Computed values

* yttrium tungsten oxide (YWO$_4$) (C2/c): r2SCAN-L DOS near E$_F$ (about ±0.4 eV) 0.451 states/eV per atom
* Cs-Pd-Bi compound Cs$_2$PdBi$_2$ (Cmcm): r2SCAN+D3(BJ) V/N 40.3 Å³/atom
* lanthanum yttrium rhodium antimonide (La$_2$YRh$_4$Sb$_3$) (P-4m2), Rh$_{i}^{×}$ defect, 30 atoms/cell: HSE06 DOS near E$_F$ (about ±0.4 eV) 0.512 states/eV per atom
* Zn$_4$SSe$_2$Te (I-4), Se$_{S}^{×}$ defect, 32 atoms/cell: r2SCAN average displacement of first-nearest-neighbor atoms away from the defect site 0.087 angstrom, largest atomic shift in the host crystal 0.088 angstrom
* LuScZrO5 (Cmc21), neutral Lu vacancy, 32-atom cell: SCAN0 (remark: doubtful) computed largest E$_g$ near the Fermi energy 3.169 eV
* Bi2Te3-type In$_2$Te$_3$, Au$_{In}$ defect, doped with 12.5% gold: r2SCAN+D3(BJ)-ATM DOS near E$_F$ (about ±0.4 eV) 0.364 states/eV per atom
* titanium cobalt ruthenium silicide (Ti$_3$Co$_2$RuSi$_3$) (Amm2): SevenNet-0 (machine-learned potential) (remark: doubtful: the cell and its end members may not have kept one structure) mixing enthalpy with respect to P-62m TiCoSi and P-62m TiRuSi 5.610 meV/atom
* Ir2Co (C2/m): SOGGA total magnetic moment per atom 0.59 μB/atom
* Sc-Ru-In compound Sc$_4$Ru$_3$In (P4/mmm), Ti$_{Sc}$ defect, 1-in-16 replacement: r2SCAN lattice parameter a 4.570 angstrom, cell length c 6.711 angstrom, doped-site bond distance d$_{avg}$, averaged over the 13 nearest neighbours 2.928 angstrom, relative change in volume per atom -0.743 %
* yttrium scandium aluminum nitride (Y$_3$Sc$_2$AlN$_6$) (C2/m), (010) facet, 9.8 Å slab: r2SCAN mean nearest-neighbour (NN) spacing 2.084 angstrom, film thickness t from the outermost nuclear positions 8.485 angstrom, minimum nearest-neighbour distance 1.877 angstrom
* Ni-Sn compound Ni$_5$Sn (R32), Co$_{Ni}$ defect (next to 9 Ni and 3 Sn), 1-in-20 replacement: HSE06 (remark: doubtful: the cells may be in different spin or electronic states, so their differences needn't come from the stated change) DOS near E$_F$ (about ±0.4 eV) 0.278 states/eV per atom, spin polarization ratio near the Fermi energy -24.69 %, total magnetization of the cell 14.41 Bohr magnetons, max. atomic spin moment m$_s$ 1.731 Bohr magnetons
* tantalum niobium vanadium nitride (TaNb$_2$VN$_4$) (Pmm2), Hf$_{Ta}$ defect, 1-in-4 replacement: PET-MAD-S 1.6 (machine-learned potential) energy of substitution -0.56 eV
* Sc$_3$AsTe (100) surface (P2$_1$/m), 12.8 Å slab: HSE06 DOS near E$_F$ (about ±0.2 eV) 0.562 states/eV per atom
* Mg$_3$BN$_3$ (P4/mmm), C$_{B}$ defect, 1-in-8 replacement: r2SCAN energy of substitution 3.33 eV
* Sc$_6$As$_2$Te$_3$Se (P-1), P$_{Te}$ defect (site 1 of 2), 1-in-9 replacement: BEEF-vdW (remark: doubtful: it includes the strain energy of another functional's geometry) energy of substitution -0.84 eV
* yttrium palladium germanide (Y$_2$PdGe) (P2$_1$/m), (010) facet, 12.8 Å slab: PET-MAD-S 1.6 (machine-learned potential) specific surface energy 1.35 J m⁻²
* Sc$_5$GeSe$_5$ (P-1): r2SCAN DOS near E$_F$ (about ±0.4 eV) 0.245 states/eV per atom
* WSTe (R3m), sheet, 4 monolayers: rVV10 energy of cleavage 0.47 J m⁻²
* Y-Nb-Ru compound Y$_3$NbRu$_4$ (P4/mmm), (110) facet, 4.6 Å slab: r2SCAN specific surface energy 1.49 J m⁻²
* Cs2GeBr6 (Fm-3m), (110) surface, 7.5 Å film: HSE06 E$_{vac}$ − E$_{VBM}$ 7.17 eV
* AlCaB$_3$O$_7$ (Cmme), Al$_{B}^{×}$ defect (site 2 of 2), 48 atoms/cell: r2SCAN computed largest E$_g$ near the Fermi energy 5.758 eV, computed E$_{gap}$ (HOMO-LUMO) 5.758 eV
* Ti-Ni-Cu compound TiNi$_4$Cu$_3$ (I4/mmm), (100) facet, 9.1 Å slab: MS1 work function φ 4.48 eV
* KBr3 (R-3m), Te substituting for Br (2-fold site), 1 in 24: AM05 (remark: doubtful: it includes the strain energy of another functional's geometry) energy of substitution 1.07 eV
* Zn$_2$SiGeP$_4$ (I-4), V$_{Zn}^{×}$ defect (site 2 of 2), supercell size: 40 atoms, reference: pure elements: SevenNet-l3i5 (machine-learned potential) formation energy E$_f$ 1.73 eV
* V-Ru compound V$_5$Ru$_2$ (C2/m), (001) facet, 13.1 Å slab: HSE06 (remark: doubtful: it includes the strain energy of another functional's geometry) specific surface energy 3.30 J m⁻²
* Ga$_4$In$_2$Te$_3$S$_3$ (Cm), sheet, 1 monolayer: MACE-MPA-0+D3(BJ) (machine-learned potential) formation energy -0.36 eV per atom
* W2Mo3Se10 (Cm), sheet, 2 layers: r2SCAN-L conduction band minimum below the vacuum level 3.82 eV
* Sc-Pt-Al compound ScPt$_6$Al (P4/mmm), Al$_{Sc}^{×}$ defect, supercell size: 32 atoms, reference: pure elements: r2SCAN+SOC (remark: doubtful: it includes the strain energy of another functional's geometry) formation energy E$_f$ 1.73 eV
* U$_2$AsN$_2$ (P-3m1), Si$_{As}$ defect, doped with 16.7% silicon: AM05+SOC DOS near E$_F$ (about ±0.4 eV) 1.436 states/eV per atom, total magnetization of the cell 11.39 Bohr magnetons, max. atomic spin moment m$_s$ 0.953 Bohr magnetons, maximum on-site orbital magnetic moment (absolute value) 1.518 Bohr magnetons
* barium platinum indium oxide (Ba$_2$PtInO$_6$) (Fm-3m), C$_{O}$ defect, 1-in-24 replacement: r2SCAN DOS near E$_F$ (about ±0.4 eV) 0.457 states/eV per atom
* HfCoSi (I4/mmm): HSE06 (remark: doubtful: it includes the strain energy of another functional's geometry) formation energy -0.65 eV per atom
* Ge$_3$As$_2$P (C2/m): HSE06+D3 lattice parameter a 16.06 angstrom, b 3.718 angstrom, cell length c 9.584 angstrom, volumetric mass density 4.775 g/cm^3, mean nearest-neighbour (NN) spacing 2.390 angstrom, β (conventional cell) 104.3 °